First-principles data

Crystal & Symmetry & Method & Result \\
\hline
cubic rubidium tantalum sulfide (Rb$_{3}$TaS$_{4}$) & I$\bar{4}$3m & r2SCAN+rVV10 & E$_{form}$ -1.45 eV per atom \\
Ag2RuNbO6 & R3 & DFT (r2SCAN) & density 6.43 g/cm^3; atomization energy per atom 4.97 eV per atom \\